At the r2SCAN meta-GGA level, the triclinic CuNbO3F (010) surface (No. 2) (outermost layer O, subsurface Cu) shows a specific surface energy of 0.54 J m-2.

At the r2SCAN with HSE06 band edges level, a Sn-on-Ca antisite in orthorhombic calcium aluminum tin oxide Ca2Al2Sn2O9 (No. 60) (growth conditions giving the lowest defect formation energy) (remark: further charges may be stable) shows a formation energy at the VBM for charge state +2 of -4.73 eV, a formation energy at the VBM for charge state +1 of -1.64 eV and a formation energy at the VBM for charge state 0 of 1.32 eV.

According to r2SCAN with HSE06 band edges, a N-for-S substitution in tetragonal barium lanthanum zinc sulfide BaLa2ZnS5 (No. 140) (at fractional coordinates (0.15, 0.65, 0.36), position 16l) has an E(+2/+1) - E_VBM of 0.57 eV, an E_CBM - E(+2/+1) of 1.76 eV, an E(+1/-1) - E_VBM of 0.81 eV and an E_CBM - E(+1/-1) of 1.52 eV.

At the r2SCAN meta-GGA level, the orthorhombic sodium aurate (010) surface (No. 63) (outermost layer Na, subsurface 2 O) shows an outward shift δz of outer Na atoms with respect to mid-slab of -0.29 Å.

According to r2SCAN meta-GGA, the tetragonal Sr2HfGeO6 (100) surface (No. 123) (outermost layer HfGeO4, subsurface Sr2O2, from the bulk band edges) has an ionization energy of 6.41 eV.

At the r2SCAN with HSE06 band edges level, a vacancy on the B sublattice in monoclinic Pb4O(BO3)(PO4) (No. 14) (growth conditions giving the lowest defect formation energy) shows a formation energy at the VBM for charge state -3 of 7.58 eV.

At the r2SCAN with HSE06 band edges level, a F-for-O substitution in orthorhombic strontium niobium oxide SrNb2O4 (No. 57) (defect at 4d (0.49, 0.85, 0.25), synthesis conditions under which it forms most readily) shows a formation energy with the Fermi level at midgap of 1.54 eV.

At the HSE06 hybrid DFT level, a Te-for-P substitution in cubic gallium phosphide (remark: shallow levels aren't counted) shows an equilibrium charge state over the whole gap of 1 e.